First-principles data

## AlH2(iPr-amd) adsorbed on Al-terminated Ni2Al3(10-11), iPr-amd: N,N'-diisopropylacetamidinate
RPBE//rev-vdW-DF2 results
remark: the same calculation in rev-vdW-DF2 missed its lab check
E$_{ads}$ (negative if bound): -0.20 eV
formation energy w.r.t. Al(s) + CH$_4$(g) + NH$_3$(g) + H$_2$(g): 7.74 eV

## Hf(NEtMe)4 adsorbed on bare bixbyite In2O3(111), coverage 0.56 per nm², intact
ωB97M-V//r²SCAN+rVV10 results
remark: not checked against measurements
adsorption energy E$_{ads}$ (negative = exothermic): -3.32 eV

## (CH$_3$)$_3$CNH$_2$ adsorbed on the (110) face of molybdenum with an existing adlayer of 2.3 EtCp/nm², cell cross-section 1.75 nm^2
rev-vdW-DF2 results
remark: this method missed its lab check on clean surfaces
E$_{ads}$ (negative if bound): -0.74 eV

## WF$_6$ on the bare RuO$_2$(110) surface, non-dissociative adsorption, θ = 0.85 nm⁻²
r²SCAN+rVV10 results
remark: this method missed its lab check; partly dissociated, with a bond stretched by over 18%; the slab's magnetism is unchecked; the slab's magnetism is probably much exaggerated
adsorption energy E$_{ads}$ (negative = exothermic): -1.50 eV

## Ti(OMe)4 adsorbed on bare monoclinic HfO2(-111), non-dissociative adsorption, θ = 0.76 nm⁻²
rev-vdW-DF2//r²SCAN+rVV10 results
remark: not checked against measurements; counts from the monomer, though the vapour can be largely dimers
adsorption energy E$_{ads}$ (negative = exothermic): -3.22 eV

## Si$_2$H$_6$ adsorbate on Ru(0001) precovered with acetylacetonate (acac) at an areal density of 2.5 nm⁻², 1.59 nm² cell, acac: acetylacetonate
r²SCAN+rVV10//rev-vdW-DF2 results
remark: the same calculation in rev-vdW-DF2 missed its lab check on clean surfaces; an adsorbate has partly split; an adsorbed state may be short-lived; it may split as it lands
E$_{ads}$ (negative if bound): -5.15 eV

## TiI4 adsorbed on Al-terminated γ-TiAl(110) precovered with 3.7 CH3CH(CH2)CH3 per nm², cell cross-section 1.37 nm^2
rev-vdW-DF2 results
remark: this method missed its lab check on clean surfaces; the surface itself rearranges; an adsorbed state may be short-lived; may include a further rebuilding of the surface
E$_{ads}$ (negative if bound): -0.79 eV

## InMe3 adsorbed on hydroxylated monoclinic ZrO2(001), with 7.5 bridging OH per nm², coverage 0.93 per nm², intact
r²SCAN+rVV10 results
remark: not checked against measurements
adsorption energy E$_{ads}$ (negative = exothermic): -1.18 eV

## BCl$_3$ on the GaN(0001) surface with three Cl atoms per four top-layer Ga, non-dissociative adsorption, θ = 0.95 nm⁻²
RPBE-D3//r²SCAN+rVV10 results
remark: not checked against measurements; distant slab atoms move, so it may depend on the cell's size; the slab has an unscreened polarization field
adsorption energy E$_{ads}$ (negative = exothermic): -0.26 eV

## adsorbed cyclo[CH$_2$CH$_2$CH$_2$CH$_2$CH$_2$] on tetragonal MoSi$_2$(110) with Mo/Si termination
r²SCAN+rVV10//rev-vdW-DF2 results
remark: the same calculation in rev-vdW-DF2 missed its lab check
E$_{ads}$ (negative if bound): -0.66 eV
formation energy referenced to gas-phase CH$_4$ and H$_2$: 3.26 eV

## Ir(hfac)(CO)2 adsorbed on Ir(111) precovered with 7.4 Si per nm², 1.61 nm² cell, hfac: hexafluoroacetylacetonate
rev-vdW-DF2 results
remark: this method missed its lab check on clean surfaces; the surface itself rearranges
E$_{ads}$ (negative if bound): -3.41 eV
shift in adsorption energy vs. the clean surface (positive if weaker): -0.56 eV

## OH adsorbed on the (10$\bar{1}$0) face of β-Si$_3$N$_4$ carrying 4.5 × 10¹⁴ cm⁻² NH$_2$ and 4.5 × 10¹⁴ cm⁻² NH, non-dissociative adsorption, θ = 0.76 nm⁻²
RPBE-D3//r²SCAN+rVV10 results
remark: not checked against measurements; at best metastable, as a reacted form is lower in r2SCAN+rVV10; a bond of the surface opens
adsorption energy E$_{ads}$ (negative = exothermic): -1.26 eV

## CoCl$_2$_ad on the CoSi(100) facet terminated by both Co and Si and already bearing Cl adatoms at an areal density of 8.5 nm⁻², cell cross-section 1.17 nm^2
rev-vdW-DF2 results
remark: this method missed its lab check on clean surfaces; the surface itself rearranges; the layer rearranges into a higher form than its reference, and a lower one may exist; an adsorbed state may be short-lived
E$_{ads}$ (negative if bound): -0.89 eV
shift in adsorption energy vs. the clean surface (positive if weaker): 3.08 eV

## SiCl$_2$I$_2$ on Co/Si-terminated CoSi$_2$(110)
RPBE//rev-vdW-DF2 results
remark: the same calculation in rev-vdW-DF2 missed its lab check
E$_{ads}$ (negative if bound): 0.08 eV
formation energy with HCl(g), SiH$_4$(g), HI(g) and H$_2$(g) as reference species: -2.42 eV

## NH$_2$ adsorbed on low-cristobalite SiO$_2$(101) with a surface OCH$_3$ density of 4.9 nm⁻², non-dissociative adsorption, θ = 0.61 nm⁻²
RPBE-D3//r²SCAN+rVV10 results
remark: not checked against measurements; at best metastable, as a reacted form is lower in r2SCAN+rVV10
adsorption energy E$_{ads}$ (negative = exothermic): -0.29 eV

## iPrOH adsorbed on bare hexagonal La2O3(0001), non-dissociative adsorption, θ = 0.83 nm⁻²
RPBE-D3//r²SCAN+rVV10 results
adsorption energy E$_{ads}$ (negative = exothermic): -0.73 eV

## Al(CH$_3$)$_3$ on Al/Rh-terminated RhAl(110) in the presence of preadsorbed CH$_2$CHCH$_2$ (3.0 × 10¹⁴ cm⁻²), cell cross-section 1.01 nm^2
r²SCAN+rVV10//rev-vdW-DF2 results
remark: the same calculation in rev-vdW-DF2 missed its lab check on clean surfaces
E$_{ads}$ (negative if bound): -1.45 eV
shift in adsorption energy vs. the clean surface (positive if weaker): 0.22 eV

## N2O adsorbed on bare Pd(111), coverage 0.95 per nm², intact
rev-vdW-DF2 results
remark: the same calculation in r2SCAN+rVV10 missed its lab check
adsorption energy E$_{ads}$ (negative = exothermic): -0.30 eV

## Si$_2$H$_6$ on an unsupported h-BN monolayer, non-dissociative adsorption, θ = 0.74 nm⁻²
RPBE-D3//r²SCAN+rVV10 results
remark: not checked against measurements
adsorption energy E$_{ads}$ (negative = exothermic): -0.27 eV

## Rh(EtCp)(CO)2 adsorbed on Rh(111) precovered with 5.7 NH per nm², cell cross-section 1.57 nm^2
r²SCAN+rVV10//rev-vdW-DF2 results
remark: the same calculation in rev-vdW-DF2 missed its lab check on clean surfaces; the slab's lower magnetic state isn't used
E$_{ads}$ (negative if bound): -3.00 eV

## Al(N(CH3)2)3 adsorbed on Al-terminated RuAl(100) precovered with 5.0 Cl per nm², cell cross-section 1.61 nm^2
optB88-vdW//rev-vdW-DF2 results
remark: the same calculation in rev-vdW-DF2 missed its lab check on clean surfaces
E$_{ads}$ (negative if bound): -3.64 eV

## acetic acid on the clean InAs(110) surface, non-dissociative adsorption, θ = 0.64 nm⁻²
r²SCAN+rVV10 in VASP results
remark: this method missed its lab check
adsorption energy E$_{ads}$ (negative = exothermic): -1.03 eV

## Hf(NMe2)4 adsorbed on TiN(111), with a full layer of F in the places of the next N, non-dissociative adsorption, θ = 1.08 nm⁻²
vdW-DF2 results
remark: not checked against measurements; an idealized termination
adsorption energy E$_{ads}$ (negative = exothermic): -0.68 eV

## EtSH adsorbed on Si(100)-(2×1), with one Br on each dimer atom, non-dissociative adsorption, θ = 0.85 nm⁻²
RPBE-D3//r²SCAN+rVV10 results
remark: not checked against measurements
adsorption energy E$_{ads}$ (negative = exothermic): -0.30 eV